Calculated properties

formula & system & method & remark & result \\
\hline
atomic H on the Ni-terminated δ-Ni2Si(100) surface & axes b < a < c, 1.9 H atoms/nm², most stable site & r2SCAN+rVV10 on rescaled rev-vdW-DF2 geometries & the same calculation in rev-vdW-DF2 missed its lab check on pure metals; the clean slab may be magnetic & adsorption energy (H taken from gaseous ½ H2, negative if exothermic) -0.40 eV \\
AlCl3 adsorbed on amorphous SiO2 with 4.1 Si-CH3 per nm² & coverage 0.69 per nm², intact & HSE06-D3//r2SCAN+rVV10 & not checked against measurements; one small patch, and a learned potential made the glass & adsorption energy (against half a free Al2Cl6 molecule) -0.70 eV \\
isolated H$_{2}$S molecule on unsupported graphene with a V$_{6}$ pore (one hexagon removed) lined by 6 N atoms in place of C & - & rev-vdW-DF2 on r2SCAN+rVV10 geometries & r2SCAN+rVV10 missed its lab check on the few such cases measured; the molecule can also react with the sheet & adsorption energy (in its physisorption well on the way in, negative if bound) -0.460 eV; adsorption energy (in its physisorption well on the way out, negative if bound) -0.400 eV \\
one Ar atom on free-standing monolayer 1H-MoS2 with two neighbouring S vacancies in the upper face & - & r2SCAN+rVV10 & r2SCAN+rVV10 missed its lab check on the few such cases measured & adsorption energy (in its physisorption well on the upper side, negative if bound) -0.141 eV \\
AlCl3 adsorbed on monolayer WSe2 (freestanding) & 0.66 intact molecules per nm² & HSE06-D3//r2SCAN+rVV10 & not checked against measurements & adsorption energy (against half a free Al2Cl6 molecule) -0.44 eV \\
bare AlN(10-10) & reaction GaCl(g) → GaCl* (adsorption of a growth species), 1.23 nm² cell & RPBE//r2SCAN+rVV10 & not checked against measurements & adsorption energy (negative if bound) -1.76 eV \\
AlMe3 adsorbed on hydroxylated bixbyite In2O3(111), with 3.4 bridging OH per nm² & coverage 0.56 per nm², intact & HSE06-D3//r2SCAN+rVV10 & not checked against measurements; at best metastable, as a reacted form is lower in r2SCAN+rVV10 & adsorption energy (against half a free Al2Me6 molecule) -1.71 eV \\
AlCl3 on hydroxylated monoclinic HfO2(-111) with 2.3 terminal and 2.3 bridging OH per nm² & 0.76 intact molecules per nm² & rev-vdW-DF2//r2SCAN+rVV10 & not checked against measurements & adsorption energy (against half a free Al2Cl6 molecule) -2.32 eV \\
atomic C on the stepped Mo(321) surface & 1.8 C atoms/nm², most stable site & r2SCAN+rVV10 on rescaled rev-vdW-DF2 geometries & the same calculation in rev-vdW-DF2 missed its lab check on pure metals & adsorption energy (C taken from gaseous CH4 minus 2 H2, negative if exothermic) 1.13 eV \\
AlCl3 adsorbed on hydroxylated α-Al2O3(0001), with 5.1 terminal OH and 5.1 bridging OH per nm² & 0.73 intact molecules per nm² & RPBE-D3//r2SCAN+rVV10 & not checked against measurements; a bond of the surface opens & adsorption energy (against half a free Al2Cl6 molecule) -1.45 eV \\
atomic H on the Cu(111) surface & 2.0 H atoms/nm², most stable site & r2SCAN+rVV10 on rescaled rev-vdW-DF2 geometries & the same calculation in rev-vdW-DF2 missed its lab check on pure metals & adsorption energy (H taken from gaseous ½ H2, negative if exothermic) -0.35 eV \\
clean silicon (001) surface with a 2×1 reconstruction & reaction As4(g) → As4* (adsorption of a growth species), 2.36 nm² cell & HSE06-D3(BJ)//r2SCAN+rVV10 & not checked against measurements & adsorption energy (negative if bound) -1.66 eV \\
AlMe3 adsorbed on bare GaP(110) & coverage 0.80 per nm², intact & rev-vdW-DF2//r2SCAN+rVV10 & the same calculation in r2SCAN+rVV10 missed its lab check & adsorption energy (against half a free Al2Me6 molecule) -0.74 eV \\
AlMe2Cl adsorbed on bare rutile SnO2(110) & coverage 0.78 per nm², intact & rev-vdW-DF2//r2SCAN+rVV10 & not checked against measurements; depends on the slab's thickness; at best metastable, as a reacted form is lower in r2SCAN+rVV10 & adsorption energy (against half a free [AlMe2Cl]2 molecule) -1.93 eV \\
bare GaN (11-20) surface & reaction AlCH3(g) → AlCH3* (adsorption of a growth species), 1.14 nm² cell & RPBE//r2SCAN+rVV10 & not checked against measurements & adsorption energy (negative if bound) -1.86 eV \\
B/RuAl(100) (Al-terminated surface) & 1.4 B atoms/nm², most stable site & RPBE on rescaled rev-vdW-DF2 geometries & the same calculation in rev-vdW-DF2 missed its lab check on pure metals & adsorption energy (B taken from gaseous BH3 minus 3/2 H2, negative if exothermic) 0.82 eV \\
bare InN(11-20) & reaction GaCl(g) → GaCl* (adsorption of a growth species), 1.40 nm² cell & RPBE//r2SCAN+rVV10 & not checked against measurements & adsorption energy (negative if bound) -1.24 eV \\
AlMe2Cl adsorbed on TiN(111), with a full layer of F in the places of the next N & coverage 1.08 per nm², intact & vdW-DF2 & not checked against measurements; an idealized termination & adsorption energy (against half a free [AlMe2Cl]2 molecule) 0.03 eV \\
atomic H on the Sc-terminated ScSi(010) surface & axes c < a < b, 1.7 H atoms/nm², most stable site & r2SCAN+rVV10 on rescaled rev-vdW-DF2 geometries & the same calculation in rev-vdW-DF2 missed its lab check on pure metals & adsorption energy (H taken from gaseous ½ H2, negative if exothermic) -0.39 eV \\
F_ad on IrAl(110) (mixed Al/Ir termination) & 2.0 F atoms/nm², most stable site & rev-vdW-DF2 & this method missed its lab check on pure metals; has an imaginary mode, so a lower structure may lie near & adsorption energy (F taken from gaseous HF minus ½ H2, negative if exothermic) -0.76 eV \\
AlMe2Cl adsorbed on hydroxylated anatase TiO2(001), with 4.7 terminal OH per nm² & coverage 0.78 per nm², intact & ωB97M-V//r2SCAN+rVV10 & not checked against measurements; the real surface's reconstruction is left out; at best metastable, as a reacted form is lower in r2SCAN+rVV10 & adsorption energy (against half a free [AlMe2Cl]2 molecule) -0.96 eV \\
O/Ru(10-10) & 1.4 O atoms/nm², most stable site & r2SCAN+rVV10 on rescaled rev-vdW-DF2 geometries & the same calculation in rev-vdW-DF2 missed its lab check on pure metals & adsorption energy (O taken from gaseous H2O minus H2, negative if exothermic) -0.47 eV \\
O/Rh(110) & 1.6 O atoms/nm², most stable site & BEEF-vdW on rescaled rev-vdW-DF2 geometries & the same calculation in rev-vdW-DF2 missed its lab check on pure metals & adsorption energy (O taken from gaseous H2O minus H2, negative if exothermic) 0.31 eV \\
S/Ir(100) & 1.7 S atoms/nm², most stable site & BEEF-vdW on rescaled rev-vdW-DF2 geometries & the same calculation in rev-vdW-DF2 missed its lab check on pure metals; the real surface reconstructs, unlike this one & adsorption energy (S taken from gaseous H2S minus H2, negative if exothermic) -2.57 eV \\